First-principles data

formula & case & theory & remark & base-10 logarithm of the limiting high-pressure rate constant k_∞ in cm³ molecule⁻¹ s⁻¹ at 100 °C & base-10 logarithm of the limiting high-pressure rate constant k_∞ in cm³ molecule⁻¹ s⁻¹ at 200 °C & base-10 logarithm of the limiting high-pressure rate constant k_∞ in cm³ molecule⁻¹ s⁻¹ at 300 °C & base-10 logarithm of the limiting high-pressure rate constant k_∞ in cm³ molecule⁻¹ s⁻¹ at 400 °C \\
\hline
the gas-phase abstraction Rh(Me-amd)(CO)2 + F → Rh(CH3NC(CH3)NCH2)(CO)2 + HF & Me-amd: N,N'-dimethylacetamidinate & transition-state theory with Eckart tunneling on PW6B95-D3(BJ)//ωB97X-D3(BJ) & not checked against measurements; in ωB97M-V at 300 °C it's limited by collisions, so only an upper bound; a lower saddle may exist; overstated, as the saddle lies below the reactants & -9.3 & -9.2 & -9.2 & -9.2 \\